Zr4Ta4TeSe3 in No. 107 by r²SCAN+rVV10+SOC => cell volume per atom 21.0 Å3/atom
MgHg2Zn3Te6 in No. 25, P = 2 GPa by DFT (PBEsol) => cell volume per atom 29.6 Å3/atom